Computed values

At the r²SCAN level, Cu2Ge2AsP3 (space group C2) shows a √⟨u²⟩ per Cartesian component for Cu at 0 K of 0.046 angstrom, a √⟨u²⟩ per Cartesian component for Ge at 0 K of 0.042 angstrom, a √⟨u²⟩ per Cartesian component for As at 0 K of 0.042 angstrom and a √⟨u²⟩ per Cartesian component for P at 0 K of 0.050 angstrom.
According to r²SCAN and HSE06, FeLu2S4 (space group Fd-3m, cubic) has a strongest IR peak position of 188 cm⁻¹, an integrated IR intensity (strongest peak) of 2013 km/mol, an infrared intensity sum of 3411 km/mol and a highest polar LO phonon frequency of 349 cm⁻¹.
According to r²SCAN, TaIr2Si (space group Cmcm, orthorhombic) has a principal component of the electric field gradient at the iridium site of 9.85 ×10²¹ V/m², a η_Q(Ir) of 0.28, an Ir quadrupolar coupling constant C_Q (absolute value) of 194 MHz, a position of the highest-frequency peak in the iridium NQR spectrum of 98.4 MHz, a principal component of the electric field gradient at the tantalum site of -2.25 ×10²¹ V/m² and a η_Q(Ta) of 0.77.
According to r²SCAN+rVV10 with HSE06 band edges, the NbSe2/1L BiOBr contact (remark: this method failed a lab check: a barrier's change between two contacts, against spectra) has a Schottky barrier to the conduction band of 0.777 eV.
According to r²SCAN, PtIrLaP2 (space group P4/nmm, tetragonal) has an Ir quadrupolar coupling constant C_Q (absolute value) of 113 MHz and a position of the highest-frequency peak in the iridium NQR spectrum of 56.7 MHz.
At the r²SCAN level, PtNb5Ta2 (space group I4/mmm, tetragonal) shows a principal component of the electric field gradient at the platinum site of 7.39 ×10²¹ V/m² and a η_Q(Pt) of 0.00.
At the r²SCAN level, PtMgLiSb (space group F-43m, cubic) shows a lowest bulk plasmon energy of 16.08 eV.
According to r²SCAN+rVV10 with HSE06 band edges, a Cu_{i} center in anti-CdCl2-type Cs2O (space group R-3m, rhombohedral) has a zero-phonon line for hole capture in charge state +1 of 1.16 eV.
At the r²SCAN+rVV10 level, P42/mnm TaO2(100) on Pm-3n W(110) (remark: the work of separation and contact potential missed their lab checks) shows a Φ(film) − Φ(substrate) of 0.35 eV.
At the HSE06 with spin–orbit coupling level, SnAu2BaS4 (space group C2221, orthorhombic) shows a relaxation-time-normalized electrical conductivity of the undoped crystal at 600 K of 3.7e-06 ×10¹⁸ per Ω m s.
According to HSE, a H_{i} center in CaH2P2O7 (space group C2/c, monoclinic) has a (+/-) CTL above the VBM of 4.45 eV and a (+/-) CTL below the CBM of 3.25 eV.
At the G0W0@HSE06 level, rutile (TiO2) (using the r²SCAN-relaxed structure) shows a computed bandgap of 3.60 eV. As measured, it has a band gap of 3.05 eV (rutile, crystalline).